Calculated properties

Calculations on a selenium atom occupying a niobium lattice site (Se(Nb)) in fergusonite LaNbO4 (C2/c) (1 in 4) with vdW-DF2 yield a net magnetic moment of the simulation cell (spin only) of 1.001 Bohr magnetons and a maximum atom-resolved spin moment of 0.236 Bohr magnetons.
Calculations on Y substituting for La in LaNi2O4 (C2/c) (1 in 4) with DFT (r2SCAN) yield a lattice constant a of 8.101 Å, a b lattice parameter of 9.645 Å, a unit cell dimension c of 5.726 Å, an average nearest-neighbor distance at the 8-coordinate dopant site of 2.376 Å and a volume change per atom of -2.567 %.